Q: What does r2SCAN + spin-orbit coupling give for wurtzite GaSb (No. 186) (remark: The undoped crystal's own electrons and holes change the coefficient by 10 μV/K or more up to 10¹⁹ per cm³ at 600 K and up to 10¹⁹ at 900 K, and the second set's often at heavier doping and lower temperature too. Those values, of which some even have their sign reversed, hang on the gap, and on giving electrons and holes the same relaxation time. r2SCAN usually makes a gap too narrow. HSE06 gives these bands a gap of 0.50 eV)?
A: The undoped conductivity over relaxation time (300 K) is 0.012 ×10¹⁸ per Ω m s, the undoped conductivity over relaxation time (600 K) is 0.29 ×10¹⁸ per Ω m s and the undoped conductivity over relaxation time (900 K) is 1.2 ×10¹⁸ per Ω m s.

Q: What does r2SCAN + spin-orbit coupling give for Ga3 Ru1 (No. 136) (remark: The undoped crystal's own electrons and holes change the coefficient by 10 μV/K or more up to 10¹⁸ per cm³ at 600 K and up to 10¹⁹ at 900 K, and the second set's often at heavier doping and lower temperature too. Those values hang on the gap, and on giving electrons and holes the same relaxation time. HSE06 gives these bands a gap of 0.80 eV)?
A: The undoped conductivity over relaxation time (300 K) is 4.2e-05 ×10¹⁸ per Ω m s, the undoped conductivity over relaxation time (600 K) is 0.035 ×10¹⁸ per Ω m s and the undoped conductivity over relaxation time (900 K) is 0.43 ×10¹⁸ per Ω m s.